We ran rSCAN on the Al2BP2As(100) surface in I-4m2, #119 (9.1 Å film) and found that its IP is 5.19 eV. We ran DFT (r2SCAN) on the ZnSrBa2(110) surface in P4mm, #99 (11.4 Å film) and found that its calculated energy gap is 0.00 eV. We ran hybrid DFT (HSE06) on the InCuAgMg(110) surface in F-43m, #216 (4.6 Å film) (remark: doubtful: it includes the strain energy of another functional's geometry) and found that its surface formation energy is 0.76 J/m2. We ran hybrid DFT (HSE06) on Al2ZnLaSi in I4mm, #107 and found that its mean density of states in a window of roughly ±0.4 eV centred on E_F is 0.383 states/eV per atom.